First-principles data

| formula | symmetry | system | functional | remark | electron band mass [m₀] | expt. |
|---|---|---|---|---|---|---|
| LaScAl2O6 | P21/c | - | GGA-PBE | doubtful | 1.79 | - |
| pyrochlore calcium pyrotantalate | - | (111) in-plane biaxial strain of +0.75% | GGA-PBEsol | - | 0.70 | - |
| GaAl6N7 | R3m | +3% biaxial strain in (0001), no Poisson relaxation | GGA-PBEsol | - | 0.25 | - |
| indium orthotantalate | Cmmm | with the lattice vectors of InVO4 | GGA-PBE | - | 0.71 | - |
| TaNbO5 | P2_1/m | (001) in-plane biaxial strain of +1.6% | GGA-PBEsol | - | 0.67 | - |
| Pb2TiSnO6 | P4mm | - | SCAN | - | 0.83 | - |
| KAuSeO6 | P312 | pressure: 12 GPa | GGA-PBE | doubtful | 2.74 | - |
| ordered WS1.5Te0.5 | Pmc2_1 | ε_[100] = -3.6%, uniaxial | DFT-LDA | doubtful | 0.46 | - |
| SnPtS2Se2 | - | 2D form, under an in-plane biaxial strain of +2.4% | GLLB-SC | doubtful | 0.56 | - |
| ordered Sr0.5Ba0.5Mg2Sb2 | P2/m | - | GGA-PBEsol | doubtful | 0.29 | - |
| tungstic oxide | Cmcm | (010) in-plane biaxial strain of +2.4% | GGA-PBE | - | 0.36 | unstrained WO3 (P21/c): electron mass = 0.9 m_e (298 K, approximate value) |
| Cd3Ga2SnO8 | Cm | +1% biaxial strain in the (100) plane | GGA-PBE | - | 0.13 | - |
| InAg3Li4S4 | P-43m | - | GGA-PBE | - | 0.72 | - |
| HfZr2SiO8 | C2/m | ε_[100] = -3%, uniaxial | MS2 | - | 0.68 | - |
| In3BP4 | P-43m | pressure: 1.5 GPa | GGA-PBEsol | - | 0.28 | - |
| ordered MoS1.5Te0.5 | Imm2 | pressure: 6 GPa | PBE+D3(BJ) | doubtful: the gap is so narrow that the bands may be inverted | 0.56 | - |
| PbGeSeS3 | P1 | - | GGA-PBE | doubtful | 0.34 | - |
| InAlO3 | R32 | +0.75% uniaxial strain along [1-100] | GGA-PBEsol | - | 0.26 | - |
| SnCdSe2 | - | 2D form, with the lattice vectors of SnHgSe2 | DFT-LDA | - | 0.29 | - |
| β-zinc pyrovanadate | C2/m | +3% biaxial strain in (010), no Poisson relaxation | PBE+U | - | 1.32 | - |
| orthorhombic LaInO3 | Pnma | - | GGA-PBE | - | 0.48 | - |
| YTaN2F2 | P-4m2 | - | rev-vdW-DF2 | - | 0.74 | - |
| AlBN2 | R3m | -2% biaxial strain in the (0001) plane | GGA-PBE | - | 0.43 | - |
| GeBi3SbTe7 | P3m1 | - | rVV10 | - | 0.11 | - |
| ordered Sc0.25Ga0.5Al0.25N | P3m1 | - | GGA-PBE | - | 0.23 | - |
| palladium diphosphide | C2/c | (001) in-plane biaxial strain of +1% | GGA-PBEsol | doubtful: the gap is so narrow that the bands may be inverted | 0.20 | - |
| YSc3In2N6 | Cm | -0.75% uniaxial strain along [100] | GGA-PBE | doubtful | 0.37 | - |
| Mg3PAs | Pmm2 | - | GGA-PBE | doubtful | 0.19 | - |
| YGa4N5 | R-3m | - | GGA-PBE | - | 0.22 | - |
| Ca2TiSnO6 | I4/m | - | LDA+U | - | 0.63 | - |
| ordered In0.5GaAl0.5O3 | R3 | +2.4% biaxial strain in (0001), no Poisson relaxation | GGA-PBE | - | 0.22 | - |
| TaNbV2O10 | Pm | - | r²SCAN | doubtful | 1.56 | - |